When LaRh3In4 (Im-3m) is calculated with RPA@r²SCAN (remark: doubtful: the cell and its end members may not have kept one structure), the E_mix (ref. RhIn and LaIn, both Pm-3m) is 543.1 meV per atom.